First-principles data

Q: What does r2SCAN give for Ce₃ThPu₂N₆ in C2/m, no. 12?
A: The net magnetic moment μ is 0.0 μB per atom.